DFT results

| Formula | Case | Functional | Interatomic distance of the Cu-Cu pair the load elongates most, at 0% strain [Å] | Centre-to-nearest-nucleus radius of the biggest void at 0% elongation [Å] |
|---|---|---|---|---|
| fcc Cu Σ5(310)[001] STGB (Au on a host site at the boundary) | gold at an areal density of one atom per 0.20 nm² of interface, tensile loading normal to the interface at 0 K, transverse lattice held constant, 40-site bicrystal with a minimum width of 3.6 Å and interfaces 12 Å apart, strain based on the impurity-free bicrystal's length | DFT-r2SCAN | 2.47 | 2.0 |